Q: What does r²SCAN+rVV10 give for a surface As atom (bonded to Ga, and to N of the adsorbate; 0.1 Å above the adsorbate-free surface's top heavy atom) beside reacted NF3 (split into FN (on As and Ga) and 2 × F (on Ga)) on bare GaAs(110) surface (coverage 0.74 per nm²) (remark: other products may be lower)?
A: The bond length As-Ga is 2.49 Å and the bond length As-N (to the adsorbate) is 1.77 Å.